Simulation summary

With LAK on r²SCAN geometries, we obtain for an H atom (neighbours Zn at 1.74 Å (which has 3 O), In at 2.17 Å (4 O), In at 2.36 Å (5 O); nearest O at 2.69 and 2.69 Å) at interstitial H (charge -1; as H on metal; nearest metals Zn at 1.7 Å, In at 2.2 Å, In at 2.4 Å, Zn at 3.1 Å and In at 3.1 Å) in amorphous In-Zn oxide (In:Zn = 5:1) (remark: such values missed their lab check, which had only other elements; a learned potential made the glass; usually not the lowest form at this charge; includes a lasting rearrangement of the glass) a quadrupole coupling C_Q of ²H of 0.029 MHz and a field-gradient asymmetry η of 0.57.
With LAK on r²SCAN geometries, we obtain for an H atom (of a hydroxyl; nearest O at 1.002 and 1.68 Å; its O has Ga at 1.88 Å (which has 5 O), Zn at 1.96 Å (4 O)) at interstitial H (charge +1; as a hydroxyl; nearest metals Zn at 2.3 Å, Ga at 2.3 Å, Zn at 2.8 Å, Ga at 2.9 Å and Ga at 3.0 Å) in amorphous InGaZnO_x (In/Ga/Zn molar ratio 1/3/2) (remark: such values missed their lab check, which had only other elements; a learned potential made the glass; includes a lasting rearrangement of the glass) a quadrupole coupling C_Q of ²H of 0.186 MHz and a field-gradient asymmetry η of 0.12.
Calculations on an H atom (of a hydroxyl; nearest O at 0.992 and 1.73 Å; its O has In at 2.19 Å (which has 6 O), In at 2.20 Å (4 O)) at interstitial H (charge -1; as a hydroxyl; nearest metals In at 2.7 Å, In at 2.8 Å, In at 2.8 Å, In at 3.0 Å and In at 3.0 Å) in amorphous InGaZnO_x (In/Ga/Zn molar ratio 10/1/1) with r²SCAN (remark: such values missed their lab check, which had only other elements; a learned potential made the glass; metals trap two of the electrons, and in HSE06 such forms are almost never as stable as charge +1; includes a lasting rearrangement of the glass) yield a quadrupole coupling C_Q of ²H of 0.213 MHz and a field-gradient asymmetry η of 0.06.
Calculations on an H atom (neighbours In at 1.91 Å (which has 6 O), In at 2.06 Å (6 O); nearest O at 2.55 and 2.59 Å) at an O vacancy holding one H (charge +1; as H on metal; the missing O was bonded to 3 In and 1 Ga; nearest metals In at 2.3 Å, In at 2.4 Å, Ga at 2.4 Å, In at 2.5 Å and Ga at 2.8 Å) in amorphous In-Ga-Zn oxide (In:Ga:Zn = 2:3:1) with r²SCAN (remark: such values missed their lab check, which had only other elements; a learned potential made the glass) yield a quadrupole coupling C_Q of ²H of 0.031 MHz and a field-gradient asymmetry η of 0.64.
With LAK on r²SCAN geometries, we obtain for an H atom (neighbours Ga at 1.61 Å (which has 4 O), Zn at 2.11 Å (4 O); nearest O at 2.38 and 2.47 Å) at interstitial H (charge -1; as H on metal; nearest metals Ga at 1.6 Å, Zn at 2.1 Å, Ga at 2.3 Å, Ga at 2.9 Å and Ga at 3.1 Å) in a-GaZnO (Ga:Zn = 2:1) (remark: such values missed their lab check, which had only other elements; a learned potential made the glass; usually not the lowest form at this charge; includes a lasting rearrangement of the glass) a quadrupole coupling C_Q of ²H of 0.067 MHz and a field-gradient asymmetry η of 0.26.
Calculations on an H atom (neighbours Ga at 1.71 Å (which has 4 O), In at 1.95 Å (5 O); nearest O at 2.44 and 2.73 Å; H at 2.10 Å) at an O vacancy holding two H (charge 0; as two H on metals; the missing O was bonded to 1 In and 2 Ga; nearest metals Ga at 2.1 Å, In at 2.1 Å, Ga at 2.4 Å, Ga at 3.2 Å and In at 3.7 Å) in amorphous InGaZnO_x (In/Ga/Zn molar ratio 3/2/1) with LAK on r²SCAN geometries (remark: such values missed their lab check, which had only other elements; a learned potential made the glass) yield a quadrupole coupling C_Q of ²H of 0.060 MHz and a field-gradient asymmetry η of 0.34.
Calculations on an H atom (neighbours Ga at 1.64 Å (which has 4 O), In at 2.34 Å (2 O); nearest O at 2.60 and 2.64 Å) at an O vacancy with one H 3.7 Å away (charge -1; as H on metal; the missing O was bonded to 1 In, 1 Ga and 1 Zn; the metals nearest to the vacant site are In at 2.2 Å, In at 2.6 Å, Ga at 3.3 Å, Zn at 3.6 Å and Ga at 3.8 Å) in amorphous InGaZnO_x (In/Ga/Zn molar ratio 2/1/1) with r²SCAN (remark: such values missed their lab check, which had only other elements; a learned potential made the glass; it may ionize in a larger cell; metals trap two of the electrons, and in HSE06 such forms are almost never as stable as charge +1; includes a lasting rearrangement of the glass) yield a quadrupole coupling C_Q of ²H of 0.059 MHz and a field-gradient asymmetry η of 0.12.
With LAK on r²SCAN geometries, we obtain for an H atom (neighbours Zn at 1.73 Å (which has 3 O), In at 2.11 Å (6 O), In at 2.24 Å (4 O); nearest O at 2.51 and 2.61 Å) at interstitial H (charge -1; as H on metal; nearest metals Zn at 1.7 Å, In at 2.1 Å, In at 2.2 Å, In at 3.0 Å and In at 3.0 Å) in a-InZnO (In:Zn = 2:1) (remark: such values missed their lab check, which had only other elements; a learned potential made the glass; usually not the lowest form at this charge) a quadrupole coupling C_Q of ²H of 0.028 MHz and a field-gradient asymmetry η of 0.81.
Calculations on an H atom (of a hydroxyl; nearest O at 1.006 and 1.50 Å; its O has In at 2.15 Å (which has 5 O), In at 2.18 Å (7 O), In at 2.32 Å (5 O)) at interstitial H (charge -1; as a hydroxyl; nearest metals Ga at 2.4 Å, In at 2.5 Å, In at 2.7 Å, In at 2.7 Å and In at 2.8 Å) in amorphous In-Ga oxide (In:Ga = 2:1) with r²SCAN (remark: such values missed their lab check, which had only other elements; a learned potential made the glass; metals trap two of the electrons, and in HSE06 such forms are almost never as stable as charge +1) yield a quadrupole coupling C_Q of ²H of 0.168 MHz and a field-gradient asymmetry η of 0.02.
Calculations on an H atom (of a hydroxyl; nearest O at 1.003 and 1.65 Å; its O has Ga at 1.91 Å (which has 5 O), Ga at 2.07 Å (5 O), In at 2.31 Å (6 O)) at interstitial H (charge +1; as a hydroxyl; nearest metals Ga at 2.3 Å, Ga at 2.5 Å, Ga at 2.6 Å, In at 2.8 Å and In at 2.9 Å) in a-InGaO (In:Ga = 1:2) with r²SCAN (remark: such values missed their lab check, which had only other elements; a learned potential made the glass) yield a quadrupole coupling C_Q of ²H of 0.181 MHz and a field-gradient asymmetry η of 0.02.
With HSE06 on r²SCAN geometries, we obtain for an H atom (neighbours In at 1.81 Å (which has 5 O), In at 1.94 Å (4 O); nearest O at 2.63 and 2.68 Å) at an O vacancy holding one H (charge +1; as H on metal; the missing O was bonded to 2 In and 1 Ga; nearest metals In at 2.0 Å, Ga at 2.0 Å, In at 2.1 Å, Ga at 3.2 Å and Zn at 3.6 Å) in amorphous InGaZnO_x (In/Ga/Zn molar ratio 2/1/2) (remark: such values missed their lab check, which had only other elements; a learned potential made the glass; includes a lasting rearrangement of the glass) a quadrupole coupling C_Q of ²H of 0.081 MHz and a field-gradient asymmetry η of 0.02.
Calculations on an H atom (neighbours Ga at 1.65 Å (which has 4 O), In at 2.12 Å (4 O); nearest O at 2.45 and 2.53 Å) at an O vacancy holding one H (charge +1; as H on metal; the missing O was bonded to 1 In and 2 Ga; nearest metals Ga at 1.9 Å, In at 2.2 Å, Ga at 2.4 Å, Ga at 2.9 Å and Ga at 3.5 Å) in a-InGaO (In:Ga = 1:1) with HSE06 on r²SCAN geometries (remark: such values missed their lab check, which had only other elements; a learned potential made the glass) yield a quadrupole coupling C_Q of ²H of 0.071 MHz and a field-gradient asymmetry η of 0.02.
With HSE06 on r²SCAN geometries, we obtain for an H atom (of a hydroxyl; nearest O at 0.991 and 1.77 Å; its O has Ga at 2.05 Å (which has 6 O), In at 2.26 Å (5 O), In at 2.34 Å (6 O)) at interstitial H (charge +1; as a hydroxyl; nearest metals Ga at 2.7 Å, In at 2.7 Å, In at 2.8 Å, In at 2.9 Å and In at 3.0 Å) in amorphous InGaZnO_x (In/Ga/Zn molar ratio 4/1/1) (remark: such values missed their lab check, which had only other elements; a learned potential made the glass; includes a lasting rearrangement of the glass) a quadrupole coupling C_Q of ²H of 0.219 MHz and a field-gradient asymmetry η of 0.05.
Calculations on an H atom (of a hydroxyl; nearest O at 0.968 and 2.24 Å; its O has Zn at 2.05 Å (which has 3 O), Zn at 2.08 Å (5 O), Zn at 2.16 Å (5 O)) at interstitial H (charge -1; as a hydroxyl; nearest metals Zn at 2.2 Å, Zn at 2.4 Å, Zn at 2.4 Å, Zn at 2.4 Å and Zn at 2.7 Å) in a-GaZnO (Ga:Zn = 1:2) with HSE06 on r²SCAN geometries (remark: such values missed their lab check, which had only other elements; a learned potential made the glass; metals trap two of the electrons, and in HSE06 such forms are almost never as stable as charge +1; includes a lasting rearrangement of the glass) yield a quadrupole coupling C_Q of ²H of 0.306 MHz and a field-gradient asymmetry η of 0.01.
With r²SCAN, we obtain for an H atom (neighbours Zn at 1.64 Å (which has 3 O), In at 2.08 Å (6 O); nearest O at 2.41 and 2.65 Å) at an O vacancy with one H 4.2 Å away (charge -1; as H on metal; the missing O was bonded to 2 In, 1 Ga and 1 Zn; the metals nearest to the vacant site are In at 1.6 Å, In at 2.0 Å, Zn at 2.2 Å, Ga at 3.3 Å and Ga at 3.4 Å) in non-crystalline InGaZnO4 (remark: such values missed their lab check, which had only other elements; a learned potential made the glass; metals trap two of the electrons, and in HSE06 such forms are almost never as stable as charge +1) a quadrupole coupling C_Q of ²H of 0.071 MHz and a field-gradient asymmetry η of 0.06.
Calculations on an H atom (neighbours Ga at 1.53 Å (which has 3 O), In at 2.19 Å (5 O); nearest O at 2.43 and 2.66 Å) at interstitial H (charge -1; as H on metal; nearest metals Ga at 1.5 Å, In at 2.2 Å, Ga at 2.7 Å, Ga at 3.1 Å and Ga at 3.2 Å) in a-InGaO (In:Ga = 1:5) with LAK on r²SCAN geometries (remark: such values missed their lab check, which had only other elements; a learned potential made the glass; usually not the lowest form at this charge) yield a quadrupole coupling C_Q of ²H of 0.097 MHz and a field-gradient asymmetry η of 0.18.
Calculations on an H atom (neighbours Zn at 1.68 Å (which has 3 O), Zn at 1.76 Å (3 O), In at 1.97 Å (3 O); nearest O at 2.74 and 2.74 Å) at an O vacancy with two H 4.3 Å away (charge 0; as two H on metals; the missing O was bonded to 4 In; the metals nearest to the vacant site are In at 2.2 Å, In at 2.7 Å, In at 2.7 Å, In at 2.9 Å and Zn at 3.0 Å) in a-InZnO (In:Zn = 1:2) with LAK on r²SCAN geometries (remark: such values missed their lab check, which had only other elements; a learned potential made the glass; includes a lasting rearrangement of the glass) yield a quadrupole coupling C_Q of ²H of -0.055 MHz and a field-gradient asymmetry η of 0.15.
With HSE06 on r²SCAN geometries, we obtain for an H atom (of a hydroxyl; nearest O at 0.970 and 1.90 Å; its O has Ga at 1.92 Å (which has 5 O), Ga at 2.17 Å (5 O)) at interstitial H (charge -1; as a hydroxyl; nearest metals Ga at 2.3 Å, Ga at 2.3 Å, Zn at 3.0 Å, Ga at 3.0 Å and Ga at 3.1 Å) in a-GaZnO (Ga:Zn = 5:1) (remark: such values missed their lab check, which had only other elements; a learned potential made the glass; the structure isn't a minimum in HSE06; metals trap two of the electrons) a quadrupole coupling C_Q of ²H of 0.278 MHz and a field-gradient asymmetry η of 0.10.
Calculations on an H atom (of a hydroxyl; nearest O at 0.973 and 2.10 Å; its O has Zn at 1.97 Å (which has 4 O), Zn at 2.10 Å (3 O), Zn at 2.12 Å (4 O)) at interstitial H (charge -1; as a hydroxyl; nearest metals Zn at 2.6 Å, Zn at 2.7 Å, Zn at 2.9 Å, Ga at 3.0 Å and In at 3.2 Å) in amorphous InGaZnO_x (In/Ga/Zn molar ratio 1/3/6) with HSE06 on r²SCAN geometries (remark: such values missed their lab check, which had only other elements; a learned potential made the glass; it may ionize in a larger cell; metals trap two of the electrons, and in HSE06 such forms are almost never as stable as charge +1) yield a quadrupole coupling C_Q of ²H of 0.277 MHz and a field-gradient asymmetry η of 0.03.
With LAK on r²SCAN geometries, we obtain for an H atom (neighbours In at 1.89 Å (which has 5 O), In at 1.97 Å (4 O); nearest O at 2.87 and 2.93 Å) at an O vacancy holding one H (charge +1; as H on metal; the missing O was bonded to 3 In and 1 Ga; nearest metals In at 2.1 Å, In at 2.1 Å, Ga at 2.4 Å, In at 2.6 Å and In at 3.6 Å) in a-InGaO (In:Ga = 3:1) (remark: such values missed their lab check, which had only other elements; a learned potential made the glass) a quadrupole coupling C_Q of ²H of 0.059 MHz and a field-gradient asymmetry η of 0.23.
Calculations on an H atom (of a hydroxyl; nearest O at 0.969 and 2.46 Å; its O has Ga at 2.16 Å (which has 5 O), In at 2.20 Å (6 O), In at 2.20 Å (6 O); H at 2.05 Å) at an O vacancy holding two H (charge +2; as one H on metal and a hydroxyl; the missing O was bonded to 4 In; nearest metals In at 2.1 Å, In at 2.5 Å, In at 2.6 Å, In at 3.1 Å and In at 3.7 Å) in amorphous InGaZnO_x (In/Ga/Zn molar ratio 3/1/1) with r²SCAN (remark: such values missed their lab check, which had only other elements; a learned potential made the glass) yield a quadrupole coupling C_Q of ²H of 0.286 MHz and a field-gradient asymmetry η of 0.03.
Calculations on an H atom (neighbours In at 1.90 Å (which has 5 O), In at 2.00 Å (5 O); nearest O at 2.71 and 2.72 Å) at an O vacancy holding one H (charge -1; as H on metal; the missing O was bonded to 2 In and 2 Zn; nearest metals In at 2.2 Å, In at 2.3 Å, Zn at 2.4 Å, Ga at 2.9 Å and Zn at 3.0 Å) in amorphous In-Ga-Zn oxide (In:Ga:Zn = 2:1:3) with r²SCAN (remark: such values missed their lab check, which had only other elements; a learned potential made the glass; it may ionize in a larger cell; metals trap two of the electrons, and in HSE06 such forms are almost never as stable as charge +1) yield a quadrupole coupling C_Q of ²H of 0.034 MHz and a field-gradient asymmetry η of 0.70.
Calculations on an H atom (neighbours In at 1.92 Å (which has 6 O), In at 1.93 Å (5 O); nearest O at 2.41 and 2.60 Å) at an O vacancy with one H 3.8 Å away (charge -1; as H on metal; the missing O was bonded to 3 In; the metals nearest to the vacant site are In at 1.8 Å, In at 1.9 Å, In at 2.2 Å, In at 3.5 Å and In at 3.5 Å) in non-crystalline In2O3 with LAK on r²SCAN geometries (remark: such values missed their lab check, which had only other elements; a learned potential made the glass; it may ionize in a larger cell; metals trap two of the electrons, and in HSE06 such forms are almost never as stable as charge +1) yield a quadrupole coupling C_Q of ²H of 0.045 MHz and a field-gradient asymmetry η of 0.43.
With LAK on r²SCAN geometries, we obtain for an H atom (neighbours Zn at 1.70 Å (which has 3 O), Zn at 1.71 Å (3 O), Zn at 2.13 Å (5 O); nearest O at 2.60 and 2.72 Å) at interstitial H (charge -1; as H on metal; nearest metals Zn at 1.7 Å, Zn at 1.7 Å, Zn at 2.1 Å, In at 3.4 Å and Zn at 3.5 Å) in a-InZnO (In:Zn = 1:1) (remark: such values missed their lab check, which had only other elements; a learned potential made the glass; usually not the lowest form at this charge; includes a lasting rearrangement of the glass) a quadrupole coupling C_Q of ²H of -0.045 MHz and a field-gradient asymmetry η of 0.54.
Calculations on an H atom (of a hydroxyl; nearest O at 1.005 and 1.64 Å; its O has Zn at 2.04 Å (which has 4 O), Zn at 2.07 Å (4 O), In at 2.31 Å (6 O)) at interstitial H (charge +1; as a hydroxyl; nearest metals Zn at 2.2 Å, Zn at 2.5 Å, In at 2.7 Å, In at 2.8 Å and Zn at 2.8 Å) in a-InZnO (In:Zn = 1:3) with LAK on r²SCAN geometries (remark: such values missed their lab check, which had only other elements; a learned potential made the glass) yield a quadrupole coupling C_Q of ²H of 0.181 MHz and a field-gradient asymmetry η of 0.04.
With HSE06 on r²SCAN geometries, we obtain for an H atom (neighbours In at 1.81 Å (which has 4 O), In at 2.08 Å (5 O), In at 2.21 Å (3 O); nearest O at 2.47 and 2.63 Å) at an O vacancy with one H 2.5 Å away (charge -1; as H on metal; the missing O was bonded to 3 In; the metals nearest to the vacant site are In at 1.9 Å, In at 2.2 Å, In at 2.4 Å, In at 2.5 Å and Ga at 3.6 Å) in amorphous InGaZnO_x (In/Ga/Zn molar ratio 5/1/6) (remark: such values missed their lab check, which had only other elements; a learned potential made the glass; it may ionize in a larger cell; metals trap two of the electrons, and in HSE06 such forms are almost never as stable as charge +1; includes a lasting rearrangement of the glass) a quadrupole coupling C_Q of ²H of 0.054 MHz and a field-gradient asymmetry η of 0.49.